DFT results

Task: estimate the r2SCAN result for Mg₂Co₃P in R-3m, no. 166.
Answer: plasma energy 3.25 eV, Fermi-surface rms average of v_F 4.12 ×10⁵ m/s, ρ_0 × λ 24.1 ×10⁻¹⁶ Ω m², minimum plasma energy ħω_p 2.45 eV, highest plasma frequency ω_p in any direction 4.45 eV and resistivity–mean free path product along the best axis 15.3 ×10⁻¹⁶ Ω m²

Q: What does r2SCAN+rVV10 give for Sn₄AsSe₃ in I4/mmm, no. 139 (remark: metallic, and in good metals electrons carry most of the heat)?
A: The B/G is 2.24, the P-wave velocity V_P is 3.88 km/s, the shear wave velocity is 2.05 km/s, the average sound velocity is 2.30 km/s, the Debye temperature θ_D is 231 K and the minimum lattice contribution to the thermal conductivity is 0.51 W/m·K.

Task: estimate the r2SCAN result for CrNi₇ in Fm-3m, no. 225.
Answer: ΔH_f 0.04 eV atom⁻¹

Q: What does r2SCAN+rVV10 give for La₄PtPS₂ in P2/m, no. 10?
A: The second-order elastic constant C44 is 43.5 GPa, the second-order elastic constant C55 is 26.9 GPa, the second-order elastic constant C66 is 36.3 GPa, the second-order elastic constant C15 is 0.5 GPa, the second-order elastic constant C25 is 2.7 GPa and the second-order elastic constant C35 is 2.2 GPa.

Q: What does r2SCAN give for Sr3Au2Al4 in C2/m?
A: The NN Au–Al separation is 2.61 Å and the NN Sr–Al separation is 3.34 Å.

Q: What does r2SCAN+rVV10 give for cesium tetrabromopalladate(II) in P4/mmm, no. 123?
A: The 5p orbital population per Cs atom (occupied states) is 6.0, the mean energy of the filled cesium 5p states measured from the valence band edge is -6.87 eV, the 4d orbital population per Pd atom (occupied states) is 8.9, the mean energy of the filled palladium 4d states measured from the valence band edge is -1.35 eV, the 4p orbital population per Br atom (occupied states) is 5.5 and the mean energy of the filled bromine 4p states measured from the valence band edge is -1.68 eV.

Task: estimate the r2SCAN+rVV10 result for Tl₃Au₂Br₇ in I4/mmm, no. 139.
Answer: theoretical E_g^SOC 0.00 eV

Q: What does r2SCAN give for Mg2Rh4GaSn in P4/mmm?
A: The main component V_zz of the EFG tensor at Sn is 0.75 ×10²¹ V/m² and the quadrupole asymmetry parameter for tin is 0.00.

Task: estimate the HSE06 result for Cs₂NpI₄Cl₂ in C2/m, no. 12.
Answer: theoretical minimum direct energy gap 2.45 eV

Task: estimate the r2SCAN result for Ni₃In₂Sn in P6/mmm, no. 191.
Answer: 5s orbital population per Sn atom (occupied states) 1.5, centroid of the occupied Sn 5s PDOS (E_F = 0) -7.74 eV, 5p orbital population per Sn atom (occupied states) 2.5 and centroid of the occupied Sn 5p PDOS (E_F = 0) -3.67 eV

Task: estimate the r2SCAN result for BaAgGa₂Si in Imm2, no. 44.
Answer: average imaginary part of the interband relative permittivity (800–2500 nm) 26

Q: What does r2SCAN give for ReBe₂ in P6₃/mmc, no. 194?
A: The modulus of elasticity in shear is 191 GPa, the elastic modulus is 458 GPa, the Poisson's ratio (μ) is 0.20, the ρ_calc is 11.6 g/cm3, the bulk modulus B is 255 GPa and the universal anisotropy index (5G_V/G_R + K_V/K_R − 6) is 0.00.
In the lab, it shows a density of 11.632 g/cm³ (X-ray density).

Task: estimate the r2SCAN result for ZrZn₂Ge₂ in Cmcm, no. 63.
Answer: second-order elastic constant C44 35.5 GPa, second-order elastic constant C55 84.2 GPa and second-order elastic constant C66 43.6 GPa

Q: What does r2SCAN+rVV10 give for RhF4 in Cmmm?
A: The ΔH_f is -1.60 eV atom⁻¹.

Task: estimate the r2SCAN+rVV10 result for CuVO₄ in Imma, no. 74.
Answer: electron band mass 2.90 m₀

Task: estimate the r2SCAN result for CaRuAl₄Si₂ in P4/mmm, no. 123.
Answer: interband part of Im ε(ω) at a photon energy of 0.5 eV 19, interband part of Im ε(ω) at a photon energy of 0.75 eV 25, interband part of Im ε(ω) at a photon energy of 1 eV 24, interband part of Im ε(ω) at a photon energy of 1.25 eV 27, interband part of Im ε(ω) at a photon energy of 1.5 eV 27 and interband part of Im ε(ω) at a photon energy of 2 eV 19

Q: What does r2SCAN shifted to the HSE06 gap give for LiPaPd₂As₂ in P-3m1, no. 164?
A: The ordinary refractive index at 589 nm is 4.46 and the refractive index n_c at 589 nm is 5.33.

Q: What does r2SCAN give for Ti₄ZnAlC₂ in P-6m2, no. 187?
A: The ΔH_f is -0.70 eV atom⁻¹.

Task: estimate the r2SCAN+U result for BaCr₂PaO₈ in P-1, no. 2.
Answer: electron band mass 32.00 m₀

Q: What does r2SCAN give for NaOs(PO₄)₂ in C2/m, no. 12?
A: The electron band mass is 11.00 m₀.

Task: estimate the r2SCAN result for Au₄InSn₃ in P2/c, no. 13.
Answer: theoretical bandgap 0.00 eV

Q: What does r2SCAN+U+rVV10 give for Li₂CuPuCl₈ in P-1, no. 2?
A: The Cu-projected spin moment magnitude from a calculation with spin-orbit coupling is 0.59 Bohr magnetons and the Pu-projected spin moment magnitude from a calculation with spin-orbit coupling is 3.66 Bohr magnetons.

Q: What does r2SCAN+U give for Ag₂PbNpI₈ in P-1, no. 2?
A: The net magnetic moment μ is 0.00 μB per atom.

Q: What does r2SCAN give for Sb-121 Moessbauer spectrometry of Y₂Sn₃Sb in I4₁/amd, no. 141?
A: The antimony isomer shift referenced to InSb is -0.28 mm/s, the eQV_zz(Sb) is 10.27 mm/s, the main component V_zz of the EFG tensor at Sb is -23.4 ×10²¹ V/m² and the quadrupole asymmetry parameter for antimony is 0.00.

Task: estimate the r2SCAN result for Ca₂Au₃GaAl₄ in P-4m2, no. 115.
Answer: average volume per atom 20.0 Å^3/atom

Q: What does r2SCAN give for HfV4Mo in F-43m?
A: The average volume per atom is 15.1 Å^3/atom.

Q: What does r2SCAN give for La₄Rh₈P₉ in Cmcm, no. 63?
A: The plasma energy is 1.88 eV, the Fermi-surface rms average of v_F is 2.45 ×10⁵ m/s, the ρ_0 × λ is 37.9 ×10⁻¹⁶ Ω m², the minimum plasma energy ħω_p is 1.24 eV, the highest plasma frequency ω_p in any direction is 2.32 eV and the resistivity–mean free path product along the best axis is 25.8 ×10⁻¹⁶ Ω m².

Task: estimate the r2SCAN result for NiPdZn₄ in C2/m, no. 12.
Answer: modulus of elasticity in shear 44.0 GPa, elastic modulus 119 GPa, Poisson's ratio (μ) 0.36, ρ_calc 9.00 g/cm3, bulk modulus B 140 GPa and universal anisotropy index (5G_V/G_R + K_V/K_R − 6) 2.8

Q: What does r2SCAN give for Zr6CO2N3 in C2/m?
A: The second-order elastic constant C46 is 39.2 GPa.

Task: estimate the r2SCAN result for AgNb(AsO₄)₂ in P-3m1, no. 164.
Answer: E above hull 74 meV/atom, atomization energy per atom 4.72 eV atom⁻¹ and ρ_calc 4.76 g/cm3

Q: What does r2SCAN give for Ba₂Sc₂O₅ in Pnma, no. 62?
A: The 5p orbital population per Ba atom (occupied states) is 5.9, the mean energy of the filled barium 5p states measured from the valence band edge is -10.50 eV, the 3d orbital population per Sc atom (occupied states) is 1.3, the mean energy of the filled scandium 3d states measured from the valence band edge is -2.10 eV, the 2p orbital population per O atom (occupied states) is 5.2 and the mean energy of the filled oxygen 2p states measured from the valence band edge is -1.60 eV.

Task: estimate the r2SCAN+rVV10 result for Sb-121 Moessbauer spectrometry of CaSc₄Sb₅ in Immm, no. 71.
Answer: ⟨δ⟩ relative to InSb 1.05 mm/s